Calculated properties

## low-density a-InGaZnO4 (ρ = 4.75 g/cm³), O atom (bonded to 1 In and 3 Zn; 2.96 Å from the defect) at interstitial H (charge -1; as H on metal; nearest metals Zn at 1.7 Å, In at 1.8 Å, Zn at 2.9 Å, In at 3.2 Å and Ga at 3.3 Å)
LAK on r2SCAN geometries results
remark: such values missed their lab check; a learned potential made the glass; usually not the lowest form at this charge
quadrupole coupling C_Q of ¹⁷O: -2.43 MHz